DFT results

AlAgMg2S4 (space group Aem2) by PBEsol -> conduction-band effective mass 0.23 m0
RuB (space group P-6m2), at 3 GPa by r2SCAN -> unit-cell edge length a 2.850 angstrom, c-axis lattice parameter 2.840 angstrom, density 9.300 g/cm3, mean nearest-neighbor separation 2.173 angstrom, shortest center-to-vertex distance in the B coordination polyhedron 2.173 angstrom, longest B–neighbour distance in the first coordination sphere 2.173 angstrom; vs measured: RuB (WC type, P-6m2) at ambient pressure: a = 2.852, c = 2.855 Å
Sc3Te2Se2 (space group C2/m) by PBEsol -> DOS within ~0.2 eV of EF 0.322 states/eV per atom, G_Hill 36.37 GPa, E_VRH 89.56 GPa, Poisson's ratio νH in the Hill approximation 0.231, longitudinal sound velocity vl (polycrystalline) 4.398 km/s, transverse acoustic velocity vT in polycrystalline form 2.601 km/s
Cs3TaSeTe3 (space group R3m) by r2SCAN -> C44 4.87 GPa
SrPbSnO4 (space group Cmcm) by HSE06 -> formation energy from the elements -1.85 eV atom⁻¹
In2Au3Pd2Ni2 (space group P1), Cm-type ordering by r2SCAN -> calculated E_gap 0.00 eV
AlGa5N2As4 (space group Cm) by PBEsol -> formation energy from the elements -0.23 eV atom⁻¹
SnLa (space group Cmcm), under +3% shear between [100] and [010] by r2SCAN -> mean nearest-neighbor separation 3.187 angstrom, shortest center-to-vertex distance in the La coordination polyhedron 3.331 angstrom, longest La–neighbour distance in the first coordination sphere 3.641 angstrom
Al3B5P5As3 (space group P3m1) by LDA -> calculated E_gap 0.00 eV
SnSc8Si3N2 (space group Amm2) by r2SCAN -> formation energy from the elements -1.13 eV atom⁻¹
Ge3SeTe2 (space group Immm) by PET-OMAD-S (machine-learned potential) -> lowest ω_opt(Γ) (< 0 if imaginary) -99.14 1/cm
Cu4KS3 (space group P4/mmm), +2% equibiaxial strain in (001), other strain components zero by r2SCAN -> DOS within ~0.2 eV of EF 0.522 states/eV per atom
Hg4CdSeTe4 (space group Imm2) by r2SCAN -> density 7.320 g/cm3, mean nearest-neighbor separation 2.772 angstrom, unit-cell edge length a 4.593 angstrom, unit cell dimension b 22.94 angstrom, c-axis lattice parameter 6.476 angstrom, mean distance between the mercury site and the 4 closest atoms 2.821 angstrom
ZnS (space group P3m1), -2% biaxial strain in the (10-10) plane by r2SCAN -> conduction-band effective mass 0.20 m0; vs measured: unstrained ZnS (phase not stated): electron mass 0.28 m_e (300 K)
Bi3Cd4Cs (space group P4/mmm) by r²SCAN-L -> DOS within ~0.2 eV of EF 0.134 states/eV per atom
La2Sb (space group I4/mmm), (001) biaxial strain, ε = +1.2% by r2SCAN -> strain perpendicular to the (001) plane -0.714 %